Calculated properties

| compound | symmetry | system | functional | result |
|---|---|---|---|---|
| Al6N5P | Cm | neutral Al vacancy (site 1 of 6), 36-atom cell, from the pure elements | r2SCAN | formation energy 2.02 eV |
| MgZn3O4 | Amm2 | Fe substituting for Zn (site 2 of 2), 1 in 12 | PBE | substitution energy 1.24 eV |